According to HISS, the (10-10) surface of Y3Pd2Zn (P-3m1) (12.8 Å slab) has a work function of 3.27 eV.

At the r²SCAN level, a (11-20)-cut slab of HgSnBi2 (t_film ≈ 9 Å, surface ∥ parent {110}_cubic, outermost Hg → Mg) shows a work function of 4.25 eV.

According to PBEsol, the (100) surface of Hf2Ni2Zn3 (C2/m) (4.1 Å film) has a work function of 3.85 eV.

According to PBEsol+D3, a neutral Zn-site vacancy (V_Zn) in a sheet of PbZnTe2 (simulation box of 36 atoms) (remark: doubtful) has a work function of 5.60 eV.

According to BEEF-vdW, the (1 0 0) surface of TiRuAgAl (I-4m2) (7.5 Å slab) has a work function of 4.33 eV.

At the r²SCAN level, a two-dimensional (2D) nanosheet of NbW2MoS8 (Pm) (layer number N = 1) shows a work function of 5.97 eV.

According to PBEsol, the (1 0 1) surface of BaY4In5 (P4/mmm) (11.1 Å slab) has a work function of 3.32 eV.

According to HSE06, the (11-20) surface of TaVMoC2 (R3m) (7.6 Å film) has a work function of 3.82 eV.

At the HSE12s level, the (110) surface of PdAg2GaF6 (P-1) (6.5 Å film) shows a work function of 6.44 eV.

According to HSE06, the (0 0 1) surface of CrB-type YSi (22.8 Å slab) has a work function of 3.11 eV.

At the HSE06 level, a neutral Br-site vacancy (V_Br) in a sheet of Bi2O2ClBr (supercell of 24 atoms at an in-plane biaxial strain of -2%) (remark: doubtful) shows a work function of 4.45 eV.

According to mTASK, a two-dimensional (2D) nanosheet of YInSe3 (P3m1) (2 ML) (remark: doubtful) has a work function of 7.38 eV.

According to HSE06, the (1 0 0) surface of Ti2NiZn5 (I4/mmm) (3.8 Å slab) (remark: doubtful) has a work function of 3.88 eV.

At the r²SCAN+rVV10 level, the (1 0 0) surface of HfNiSi3 (Cmmm) (7.7 Å slab) shows a work function of 4.63 eV.

At the LDA level, the (0001) surface of Ir3Rh (P6_3/mmc) (11.0 Å slab) shows a work function of 5.61 eV.

According to mBEEF, the (10-10) surface of IrAl6Si2 (P-62m) (5.8 Å slab) has a work function of 4.27 eV.